amorphous Si$_{3}$N$_{4}$ surface with 4.3 NH$_{2}$ nm⁻² and 4.3 NH nm⁻², reaction N-H* + HfCp(NMe2)3 → N-Hf(C5H5)(NMe2)2* + HNMe2 (HfCp(NMe2)3 = (cyclopentadienyl)tris(dimethylamido)hafnium) at a full inhibitor layer of butylamine (bound by BuNH2 → C4H11N*; 1.7 per nm²), 1.16 nm² periodic slab, gas held at 10 Pa / transition-state theory on optB88-vdW//r²SCAN+rVV10 (remark: not checked against measurements; an unconfirmed saddle; its edge-sharing tetrahedra may be unusually reactive; one patch of a glass that a learned potential made; the slab has a lower form; with estimated vibrations) / log k (base 10, k in s⁻¹) for the surface reaction from the adsorbed state at 250 °C: -0.3
methylated a-SiO$_{2}$ representing SiOCH, with surface densities of 2.8 nm⁻² for Si-CH$_{3}$ and 1.4 nm⁻² for OH, reaction O-H* + HfCpCl3 → O-HfCl3* + CpH (HfCpCl3 = trichloro(cyclopentadienyl)hafnium), 1.45 nm² periodic slab, gas held at 10 Pa / transition-state theory on rev-vdW-DF2//r²SCAN+rVV10 (remark: this method missed its lab check on sticking probabilities; one patch of a glass that a learned potential made; the slab may have a lower form; with estimated vibrations) / log k (base 10, k in s⁻¹) for the surface reaction from the adsorbed state at 250 °C: 3.8
a-Al$_{2}$O$_{3}$ with an OH site density of 7.2 sites/nm², reaction [C5H7O2]* + WCl5 → Cl* + [C5H7O2]WCl4 at a full inhibitor layer of acetylacetone (enol) (bound by Hacac + OH* → C5H7O2* + H2O; 3.6 per nm²), 1.11 nm² periodic slab, gas held at 10 Pa / transition-state theory on optB88-vdW//r²SCAN+rVV10 (remark: not checked against measurements; from a constrained structure, not a true saddle; one patch of a glass that a learned potential made; the slab has a lower form; the true top may be higher; with estimated vibrations) / log k (base 10, k in s⁻¹) for the surface reaction from the adsorbed state at 400 °C: -11.1
a-HfO$_{2}$ with an OH site density of 6.7 sites/nm², reaction [C4H9S]* + Hf(NEtMe)4 → NEtMe* + [C4H9S]Hf(NEtMe)3 (Hf(NEtMe)4 = tetrakis(ethylmethylamido)hafnium) at a full inhibitor layer of butanethiol (bound by BuSH + OH* → C4H9S* + H2O; 3.3 per nm²), 1.19 nm² periodic slab, gas held at 10 Pa / transition-state theory on optB88-vdW//r²SCAN+rVV10 (remark: not checked against measurements; from a constrained structure, not a true saddle; one patch of a glass that a learned potential made; with estimated vibrations) / log k (base 10, k in s⁻¹) for the surface reaction from the adsorbed state at 250 °C: -1.1
clean (0001) facet of Ru, reaction Ru(dmbd)(CO)3 → Ru(dmbd)(CO)2* + CO* (Ru(dmbd)(CO)3 = tricarbonyl(2,3-dimethylbutadiene)ruthenium) at a full inhibitor layer of acetic acid (bound by AcOH → C2H3O2* + ½ H2; 7.6 per nm²), less one molecule per cell,, 1.57 nm² periodic slab, gas held at 10 Pa / transition-state theory on optB88-vdW//r²SCAN+rVV10 (remark: not checked against measurements; a higher saddle may lie on the way; from a constrained structure, not a true saddle; the inhibitors move aside, over an unknown barrier; with estimated vibrations) / log k (base 10, k in s⁻¹) for the surface reaction from the adsorbed state at 250 °C: -12.1
clean (110) facet of W, reaction HfCp(NMe2)3 → Hf(C5H5)(NMe2)2* + NMe2* (HfCp(NMe2)3 = (cyclopentadienyl)tris(dimethylamido)hafnium) at a full inhibitor layer of isopropanol (bound by iPrOH → C3H7O* + ½ H2; 4.0 per nm²), 1.48 nm² periodic slab, gas held at 10 Pa / transition-state theory on rev-vdW-DF2//r²SCAN+rVV10 (remark: not checked against measurements; with estimated vibrations) / log k (base 10, k in s⁻¹) for the surface reaction from the adsorbed state at 250 °C: -22.3
silicon (100) surface, 2×1 dimer reconstruction, with one hydrogen atom on each dimer atom, reaction B2H6 → B2H5* + H* (opening one of the surface's Si-Si bonds), 1.18 nm² periodic slab, gas held at 10 Pa / transition-state theory on optB88-vdW//r²SCAN+rVV10 (remark: r2SCAN+rVV10 missed its lab check on sticking probabilities; a lower path may exist; with estimated vibrations) / log k (base 10, k in s⁻¹) for the surface reaction from the adsorbed state at 250 °C: -14.5